{"compound": "Sn2Zn2GeO8", "space_group": "C2", "method": "r2SCAN+D3(BJ)-ATM", "remark": "doubtful: it includes the strain energy of another functional's geometry", "formation energy [eV per atom]": -1.72}
{"compound": "La2B3C", "space_group": "Imm2", "method": "MS0", "formation energy [eV per atom]": -0.19}
{"compound": "Sn3Pb5", "space_group": "R3m", "method": "r2SCAN+rVV10", "formation energy [eV per atom]": 0.17}
{"compound": "InGa3P3Bi", "space_group": "R3m", "method": "r2SCAN+SOC", "remark": "doubtful: it includes the strain energy of another functional's geometry", "formation energy [eV per atom]": -0.24}
{"compound": "NaN3", "space_group": "R-3m", "measured": "formation enthalpy = 5.19 kcal/mol, or 0.0563 eV/atom (298 K)", "method": "PET-OMAD-S (machine-learned potential)", "formation energy [eV per atom]": -0.20}
{"compound": "AlMoTi2", "space_group": "P4/mmm", "method": "DFT (r2SCAN)", "formation energy [eV per atom]": -0.37}
{"compound": "SrMg2Zn2Ga2", "space_group": "R-3m", "method": "DFT (r2SCAN)", "formation energy [eV per atom]": -0.32}
{"compound": "Ni6ScP4", "space_group": "P-6m2", "method": "SevenNet-l3i5 (machine-learned potential)", "formation energy [eV per atom]": -0.74}
{"compound": "ScYLa2O6", "space_group": "P1", "method": "DFT-PBEsol", "formation energy [eV per atom]": -3.54}
{"compound": "ZnRhMg", "space_group": "Pm", "method": "DFT-PBEsol", "formation energy [eV per atom]": -0.37}
{"compound": "Sc2Si3", "space_group": "Fdd2", "method": "TM", "remark": "doubtful: it includes the strain energy of another functional's geometry", "formation energy [eV per atom]": -0.75}
{"compound": "ZrTi3C2As2", "space_group": "P3m1", "method": "DFT-PBEsol", "formation energy [eV per atom]": -0.98}
{"compound": "CaBa2Te3", "space_group": "P-3m1", "method": "PET-OMAD-S (machine-learned potential)", "formation energy [eV per atom]": -1.70}
{"compound": "ZnSc2La", "space_group": "P4/mmm", "method": "optB88-vdW", "remark": "doubtful: it includes the strain energy of another functional's geometry", "formation energy [eV per atom]": -0.14}
{"compound": "PtHfSi", "space_group": "Pnma", "method": "LAK", "remark": "doubtful: it includes the strain energy of another functional's geometry", "formation energy [eV per atom]": -1.12}
{"compound": "OsNbSb", "space_group": "F-43m", "method": "DFT (r2SCAN)", "formation energy [eV per atom]": -0.42}
{"compound": "TiZrS4", "space_group": "Imma", "method": "WC", "remark": "doubtful: it includes the strain energy of another functional's geometry", "formation energy [eV per atom]": -1.56}
{"compound": "WRu2Cu", "space_group": "Fm-3m", "method": "r2SCAN+rVV10", "formation energy [eV per atom]": 0.07}
{"compound": "CsRbCa2As2", "space_group": "P4mm", "method": "MS0", "formation energy [eV per atom]": -0.92}
{"compound": "CrFe4Pd", "space_group": "F-43m", "method": "mBEEF", "formation energy [eV per atom]": 0.19}
{"compound": "TaVB4", "space_group": "P6/mmm", "method": "r2SCAN+SOC", "formation energy [eV per atom]": -0.72}
{"compound": "AlInCu2S4", "space_group": "I-42m", "method": "r2SCAN+rVV10", "formation energy [eV per atom]": -0.86}
{"compound": "D1a WNi4", "method": "PET-OMat-S (machine-learned potential)", "formation energy [eV per atom]": -0.11}
{"compound": "ZnY2Si", "space_group": "Amm2", "method": "hybrid DFT (HSE06)", "formation energy [eV per atom]": -0.67}
{"compound": "In6SbPTe4", "space_group": "C2/m", "method": "SevenNet-l3i5 (machine-learned potential)", "formation energy [eV per atom]": -0.21}
{"compound": "Au2Nb3", "space_group": "I4/mmm", "method": "optB88-vdW", "formation energy [eV per atom]": -0.18}
{"compound": "Ti3Ir2Ga3", "space_group": "P-62m", "method": "BEEF-vdW", "formation energy [eV per atom]": -0.63}
{"compound": "B2CS", "space_group": "I-42d", "method": "DFT-PBEsol", "formation energy [eV per atom]": -0.25}
{"compound": "K6B2As3P", "space_group": "P1", "method": "DFT (r2SCAN)", "formation energy [eV per atom]": -0.52}
{"compound": "Sn2In", "space_group": "Pnnm", "method": "DFT-PBEsol", "formation energy [eV per atom]": 0.14}
{"compound": "Lu3LaS4F4", "space_group": "Imm2", "method": "SevenNet-0 (machine-learned potential)", "formation energy [eV per atom]": -2.90}
{"compound": "MgSrSe2", "space_group": "R3m", "method": "MS2", "formation energy [eV per atom]": -1.66}